DFT results

We ran DFT (r2SCAN) on Zr₁₀N₈H (#2) and found that its shear modulus is 128 GPa and its E is 323 GPa. When PtAg₂₄Sn₇ (#44) is calculated with DFT (r2SCAN), the shear modulus is 27 GPa and the E is 74 GPa. We ran DFT (r2SCAN) on CdZn4O5 (Cmc21) and found that its shear modulus is 35 GPa and its E is 98 GPa. We ran r2SCAN+U on Ba16Mn7VO32 (C2/m) and found that its shear modulus is 47 GPa and its E is 122 GPa. When Ti₃GeO₈ (#21) is calculated with r2SCAN+rVV10, the shear modulus is 69 GPa and the E is 185 GPa. We ran DFT (r2SCAN) on NdTaO₄ (#13) and found that its shear modulus is 72 GPa and its E is 187 GPa. We ran r2SCAN+rVV10 on pyrochlore Ca₂Sb₂O₇ and found that its shear modulus is 106 GPa and its E is 262 GPa. When Y₂Ge₅ (#59) is calculated with DFT (r2SCAN), the shear modulus is 54 GPa and the E is 133 GPa. When PbGe₃Se₄ (#160) is calculated with r2SCAN+rVV10, the shear modulus is 16 GPa and the E is 43 GPa. When ThPdAl (#189) is calculated with DFT (r2SCAN), the shear modulus is 42 GPa and the E is 112 GPa. When Y₃GaC (#221) is calculated with r2SCAN+rVV10, the shear modulus is 72 GPa and the E is 170 GPa. When Cs₃(O₂)₂ (#43) is calculated with DFT (r2SCAN), the shear modulus is 7 GPa and the E is 19 GPa. We ran DFT (r2SCAN) on monoclinic CoV₂O₆ and found that its shear modulus is 39 GPa and its E is 94 GPa. When ScIn₂Se₄ (#166) is calculated with DFT (r2SCAN), the shear modulus is 9 GPa and the E is 25 GPa. We ran DFT (r2SCAN) on FeCo₂Pb₃ (#51) and found that its shear modulus is 31 GPa and its E is 82 GPa. We ran r2SCAN+rVV10 on LiBi (P4/mmm) and found that its shear modulus is 12 GPa and its E is 33 GPa. We ran r2SCAN+rVV10 on KGaSb4 (Pnma) and found that its shear modulus is 19 GPa and its E is 45 GPa. We ran DFT (r2SCAN) on DyCuSn (#186) and found that its shear modulus is 59 GPa and its E is 144 GPa. We ran r2SCAN+rVV10 on BaMn₂O₄ (#11) and found that its shear modulus is 41 GPa and its E is 109 GPa. We ran DFT (r2SCAN) on CuGeAs₂ (#122) and found that its shear modulus is 18 GPa and its E is 50 GPa. When YbRe₃O₁₂ (#176) is calculated with DFT (r2SCAN), the shear modulus is 9 GPa and the E is 25 GPa. When Li₃NiMn₃O₈ (#2) is calculated with r2SCAN+U, the shear modulus is 70 GPa and the E is 174 GPa. We ran DFT (r2SCAN) on ordered Mg₂In₂.₅Ga₀.₅ (#2) and found that its shear modulus is 14 GPa and its E is 39 GPa. When Y247 (Ba₄Y₂Cu₇O₁₅) is calculated with DFT (r2SCAN), the shear modulus is 56 GPa and the E is 146 GPa.